First-principles data

r2SCAN run on tetragonal BaHfO2S (P4mm), V_O^{0} center, calculated in a cell of 30 atoms finished: calculated largest gap near E_F = 2.719 eV, calculated gap between the highest occupied and lowest unoccupied levels = 0.608 eV
mBJ run on 4H-SiC (P63mc), Al_Si center (site 1 of 2), substituted fraction x = 1/16 finished: calculated largest gap near E_F = 2.952 eV, calculated gap between the highest occupied and lowest unoccupied levels = 0.000 eV [experiment: undoped SiC (4H, P63mc): band gap = 3.26 eV (below 5 K)]